Computed values

| Crystal | Space group | Case | Method | Remark | Computed VBM–CBM gap [eV] | lab value |
|---|---|---|---|---|---|---|
| CuMoO4-III | P-1 | - | HISS | not the ground state; doubtful | 3.60 | - |
| rhombohedral ordered Mg$_{0.2}$Cd$_{0.4}$Hg$_{0.4}$S | #160 | at 8 GPa | DFT-PBEsol | - | 0.57 | - |
| Li2LaYS4 | I-4m2 | - | revTPSS | - | 2.22 | - |
| Cs2Cu2HfTe4 | C222 | - | B1WC | - | 1.86 | - |
| monoclinic C$_{2}$N$_{2}$Te$_{4}$ | #14 | - | HSE06+D3(BJ) | - | 1.79 | - |
| orthorhombic Na$_{2}$SnCl$_{4}$ | #65 | - | DFT-HSE06 | - | 3.80 | - |
| cubic Ca$_{2}$CdSn | #225 | - | DFT-HSE06 | - | 0.00 | - |
| rhombohedral SrOsF$_{6}$ | #166 | on the lattice of BaOsF6 | DFT-HSE06 | - | 2.19 | - |
| monoclinic In$_{2}$AlPAs$_{2}$ | #6 | - | r2SCAN-L | - | 0.75 | - |
| tetragonal Cu$_{2}$PdAuSn$_{2}$ | #129 | - | DFT-HSE06 | - | 0.00 | - |
| tetragonal CoPd$_{4}$Sn$_{5}$ | #123 | - | DFT-PBEsol | - | 0.00 | - |
| monoclinic ScHf$_{5}$ | #8 | at 1 GPa | DFT-HSE06 | - | 0.00 | - |
| Al4SnC2Se | P-6m2 | on the lattice of Sc4SnC2Se | DFT-HSE06 | - | 0.00 | - |
| monoclinic GaAl$_{5}$P$_{4}$Sb$_{2}$ | #8 | on the lattice of GaAl5P4As2 | HSE06@PBE | - | 1.18 | - |
| tetragonal Pb$_{4}$As$_{2}$O | #107 | - | WC | - | 0.00 | - |
| rhombohedral Na$_{2}$ScInCl$_{6}$ | #146 | R3 order with 25% unlike pairs | DFT-PBEsol | - | 2.80 | - |
| Y2SeO6 | I-42m | -2% biaxial strain in the (110) plane | GLLB-SC | - | 6.16 | - |
| C10H12As2O4 | P-1 | - | TASK | - | 4.79 | - |
| rhombohedral H$_{4}$GeNCl$_{3}$ | #146 | - | r2SCAN+rVV10 | - | 2.43 | - |
| trigonal Ir$_{4}$NiCu$_{5}$ | #156 | - | DFT-HSE06 | - | 0.00 | - |
| rhombohedral PdRu$_{6}$ | #166 | - | DFT-PBEsol | - | 0.00 | - |
| monoclinic ZrPt$_{2}$Se$_{6}$ | #12 | +1.2% biaxial strain in the (001) plane | GW (G0W0 from HSE06) | - | 1.35 | - |
| trigonal Co$_{7}$Al$_{2}$ | #164 | no spin | r2SCAN-L | - | 0.00 | - |
| trigonal La1 O6 Sb1 Sn1 | P-31m, No. 162 | - | HSE12 | - | 4.17 | - |
| rhombohedral Lu$_{2}$C | #166 | - | HISS | - | 0.00 | - |
| ReV3S6Se2 | #44 | on the lattice of Ta3ReS6Se2 | r2SCAN+D3(BJ) | - | 0.00 | - |
| orthorhombic LaTaN$_{2}$O | #69 | started as Fmmm | DFT-r2SCAN | - | 1.00 | LaTaN2O (perovskite): optical gap 2.0 eV (powder, 298 K, diffuse reflectance onset) |
| orthorhombic GaTlBi$_{2}$ | #40 | - | DFT-HSE06 | - | 0.00 | - |
| Zn2In2GaGe | P-1 | P-1 order with 67% unlike pairs | DFT (LDA) | - | 0.00 | - |
| monoclinic KLu$_{2}$NbO$_{6}$ | #14 | - | DFT-PBEsol | - | 3.32 | - |
| monoclinic C$_{7}$H$_{6}$N$_{2}$ | #4 | - | rVV10 | - | 3.15 | - |
| tetragonal Sc$_{4}$FePd | #123 | on the lattice of Sc4FeCo | BEEF-vdW | - | 0.00 | - |